DFT results

Within DFT-PBEsol, Pb-doped SrTiO3 perovskite (1 Pb replacing Sr per 8 f.u.) (stress-free, space group R3) (remark: not checked against measurements) is found to have a wavenumber of the lowest-lying optic mode at the Brillouin-zone centre (40-atom cell, no LO–TO splitting) of 41 cm^-1 and a highest optical phonon frequency at q = 0 (40-atom cell, no non-analytical correction) of 818 cm^-1. Within DFT-PBEsol, Ge-doped SrHfO3 perovskite (1 Ge replacing Hf per 8 f.u.) (P-1, cell relaxed at zero pressure) (remark: not checked against measurements; functionals give different space groups) is found to have a wavenumber of the lowest-lying optic mode at the Brillouin-zone centre (40-atom cell, no LO–TO splitting) of 53 cm^-1 and a highest optical phonon frequency at q = 0 (40-atom cell, no non-analytical correction) of 829 cm^-1. Within DFT-PBEsol, perovskite CaTiO3 with 1 Zn for Ca in 8 formula units (stress-free, space group Pm) (remark: not checked against measurements) is found to have a wavenumber of the lowest-lying optic mode at the Brillouin-zone centre (40-atom cell, no LO–TO splitting) of 91 cm^-1 and a highest optical phonon frequency at q = 0 (40-atom cell, no non-analytical correction) of 802 cm^-1. a (001) superlattice of perovskite SrTiO3 and SrHfO3 (1 and 3 cation planes in turn, stress-free, space group Pc) was studied in DFT-PBEsol (remark: not checked against measurements), where its wavenumber of the lowest-lying optic mode at the Brillouin-zone centre (80-atom cell, no LO–TO splitting) equals 56 cm^-1 and its highest optical phonon frequency at q = 0 (80-atom cell, no non-analytical correction) equals 822 cm^-1. Within DFT-PBEsol, Be/W co-substituted rutile TiO2 (1 Be and 1 W per 16 f.u., each replacing one Ti) (most stable of the configurations tested, unstressed, P1 space group) (remark: not checked against measurements; the rutile cell is partly reconstructed; the rutile cell can't hold a distortion that may lower it) is found to have a wavenumber of the lowest-lying optic mode at the Brillouin-zone centre (48-atom cell, no LO–TO splitting) of 61 cm^-1 and a highest optical phonon frequency at q = 0 (48-atom cell, no non-analytical correction) of 909 cm^-1. Within DFT-PBEsol, Ba-doped SrTiO3 perovskite (4 Ba replacing Sr per 8 f.u.) (one quasi-random cell, (110) film clamped to the lattice of SrRuO3, space group Cc) (remark: not checked against measurements; functionals give different space groups; for one orientation of the dopants) is found to have a wavenumber of the lowest-lying optic mode at the Brillouin-zone centre (40-atom cell, no LO–TO splitting) of 66 cm^-1 and a highest optical phonon frequency at q = 0 (40-atom cell, no non-analytical correction) of 810 cm^-1. rock-salt-structured CaO with Ca-site Sr substitution (4 in 16 f.u.) (one quasi-random cell, stress-free, space group Fmm2) was studied in DFT-PBEsol (remark: not checked against measurements), where its wavenumber of the lowest-lying optic mode at the Brillouin-zone centre (32-atom cell, no LO–TO splitting) equals 127 cm^-1 and its highest optical phonon frequency at q = 0 (32-atom cell, no non-analytical correction) equals 490 cm^-1. the perovskite polymorph of KTaO3 ((110) film at 0% biaxial strain, space group Pm-3m) was studied in DFT-PBEsol (remark: not checked against measurements), where its wavenumber of the lowest-lying optic mode at the Brillouin-zone centre (20-atom cell, no LO–TO splitting) equals 56 cm^-1 and its highest optical phonon frequency at q = 0 (20-atom cell, no non-analytical correction) equals 920 cm^-1.